Calculated properties

According to ωB97M-V//ωB97X-D3(BJ), gaseous AlH2(NEt2) (name: (diethylamido)dihydridoaluminium) has an IP_vert of 8.36 eV.

At the PBE0-D3(BJ)//ωB97X-D3(BJ) level, gaseous GaMe2(NHtBu) (name: (tert-butylamido)dimethylgallium) shows an IP_vert of 8.08 eV.

At the CCSD(T)//ωB97X-D3(BJ) level, gaseous Ga(OH2) (name: aquagallium) (remark: not checked against measurements) shows an IP_vert of 5.21 eV, an adiabatic ionization energy of 5.12 eV, an adiabatic EA (anion relaxes to weakly associated fragments) of 0.45 eV and a vertical detachment energy of the anion (weakly bound fragments) of 0.60 eV.

According to B2GP-PLYP-D3(BJ)//ωB97X-D3(BJ), gaseous GaH2(SiMe3) (name: dihydrido(trimethylsilyl)gallium) (remark: not checked against measurements) has an IP_vert of 8.81 eV, an adiabatic ionization energy of 7.90 eV, an E(neutral) − E(anion) with both at the neutral equilibrium geometry of 0.31 eV, an AEA of 0.50 eV and a vertical electron detachment energy of the anion of 0.99 eV.